First-principles data

At the r²SCAN level, Ca2Au2Sn3 (C2/m, no. 12) shows a mean Ca Bader volume of 14.8 Å3, a mean Au Bader volume of 29.4 Å3 and a mean Sn Bader volume of 28.4 Å3.
At the r²SCAN+U level, MnSbO4 (Pbcn, no. 60) shows an elastic tensor component C44 of 97.8 GPa, an elastic tensor component C55 of 44.2 GPa and an elastic tensor component C66 of 96.8 GPa.